{"formula": "TiV2Ru", "sg": "Immm, No. 71", "case": "neutral point defect Vac_Ti, Ti-rich regime", "xc": "r2SCAN meta-GGA", "unrelaxed formation energy [eV]": 4.09, "change of net moment [μB]": 0.0}
{"formula": "Y2Zr3Zn2", "sg": "R3m, No. 160", "case": "(01-12) slab, outermost layer Y, subsurface Zr", "xc": "r2SCAN meta-GGA", "mean surface energy [J/m²]": 1.60, "mean tensile surface stress averaged over directions [N/m]": 1.8}
{"formula": "Ba3SrRu2O9", "sg": "C2/c, No. 15", "xc": "r2SCAN meta-GGA", "nearest neighbours (Ru–O) [Å]": 1.88, "nearest neighbours (Sr–O) [Å]": 2.37, "nearest neighbours (Ba–O) [Å]": 2.68}
{"formula": "Gd0.5Y0.5AlO3", "sg": "Pnma", "case": "random alloy", "xc": "HSE06 hybrid DFT", "computed band gap [eV]": 7.09}
{"formula": "AgRuO3", "sg": "R-3, No. 148", "case": "(0001) slab, outermost layer Ag, subsurface 3 O, from the bulk band edges", "xc": "HSE06 hybrid DFT", "electron affinity [eV]": 4.05}
{"formula": "2H-tin disulfide", "case": "point defect N_S", "xc": "HSE06 hybrid DFT", "transition level above valence band (0/-1) [eV]": 1.36, "transition level below conduction band (0/-1) [eV]": 0.96}
{"formula": "monoclinic zirconia", "sg": "P2_1/c, No. 14", "case": "C_O-H_i associate", "xc": "HSE06 hybrid DFT", "binding energy (positive if they attract) (C_O(+2) + H_i(+1) → C_O–H_i(+3)) [eV]": 1.15, "binding energy (positive if they attract) (C_O(0) + H_i(+1) → C_O–H_i(+1)) [eV]": 1.63, "binding energy (positive if they attract) (C_O(-2) + H_i(+1) → C_O–H_i(-1)) [eV]": 1.61, "binding energy (positive if they attract) (C_O(-2) + H_i(-1) → C_O–H_i(-3)) [eV]": -0.28}
{"formula": "Hf2Si0.5Ga0.5", "sg": "I4/mcm, No. 140", "case": "substitutionally disordered alloy", "xc": "r2SCAN meta-GGA", "mean nearest neighbour distances (Hf–Si) [Å]": 2.81, "mean nearest neighbour distances (Hf–Ga) [Å]": 2.84, "mean nearest neighbour distances (Si–Si) [Å]": 2.60, "mean nearest neighbour distances (Si–Ga) [Å]": 2.61, "mean nearest neighbour distances (Ga–Ga) [Å]": 2.62}
{"formula": "BaMg12", "sg": "I4/mmm, No. 139", "case": "(101) slab, outermost layer Mg, subsurface 4 Mg", "xc": "r2SCAN meta-GGA", "work function [eV]": 3.72}
{"formula": "NaOH", "sg": "P21/m", "case": "(110) surface, ending in H over NaO", "xc": "r2SCAN+rVV10", "outer atoms move out from slab middle (H) [Å]": 0.57}
{"formula": "CdSiAsP", "sg": "Cc, No. 9", "case": "point defect C_P, in the growth regime where the defect forms most readily", "xc": "r2SCAN with HSE06 band edges", "formation energy with Fermi level at valence band top (charge 0) [eV]": 2.78, "formation energy with Fermi level at valence band top (charge -1) [eV]": 2.80}
{"formula": "Pt3In0.25Mn0.75", "sg": "Pm-3m, No. 221", "case": "substitutionally disordered alloy", "xc": "r2SCAN meta-GGA", "formation energy [eV/atom]": -0.49}
{"formula": "cubic cesium potassium antimonide", "case": "point defect Sn_Sb", "xc": "r2SCAN+rVV10 with HSE06 band edges", "unpaired electrons (charge +1)": 2, "unpaired electrons (charge 0)": 1, "unpaired electrons (charge -1)": 0.00}
{"formula": "SrIr2As2", "sg": "I4/mmm", "case": "(001) surface, ending in half a plane of Sr over As", "xc": "r2SCAN meta-GGA", "work function [eV]": 1.74}
{"formula": "cubic strontium germanate", "case": "(100) slab, outermost layer GeO2, subsurface SrO, from the bulk band edges", "xc": "HSE06 hybrid DFT", "ionization energy [eV]": 7.39}
{"formula": "BaZn(CO3)F2", "sg": "P6_3/m, No. 176", "case": "point defect K_Ba", "xc": "DD-RSH-CAM", "remark": "further charges may be stable", "transition level above valence band (0/-1) [eV]": 2.11, "transition level below conduction band (0/-1) [eV]": 7.77}